Compound & Symmetry & Case & Functional & Result \\
\hline
Fe2Pd12ZnHg & I4/mmm & spins alternating (101) planes & DFT-PBEsol & mean density of states in a window of roughly ±0.4 eV centred on E$_{F}$ 1.003 states/eV per atom; largest local magnetic moment (spin contribution) 3.252 Bohr magnetons; energy relative to the ferromagnetically initialized state 149.6 meV per Fe atom \\
Hf$_{2}$ZrNi$_{4}$Si$_{4}$ & Immm, orthorhombic & +2% axial strain along [001] at fixed cross-section & DFT-PBEsol & mean density of states in a window of roughly ±0.4 eV centred on E$_{F}$ 0.396 states/eV per atom; strain energy 6.235 meV per atom; uniaxial tensile stress (negative in compression) 6.850 GPa \\
Hf$_{2}$Ta$_{3}$Si$_{4}$ & P2$_{1}$/c, monoclinic & - & GAM & mean density of states in a window of roughly ±0.4 eV centred on E$_{F}$ 0.344 states/eV per atom \\
WHfS$_{2}$Te$_{2}$ & P-3m1, trigonal & - & rev-vdW-DF2 & mean density of states in a window of roughly ±0.4 eV centred on E$_{F}$ 0.463 states/eV per atom \\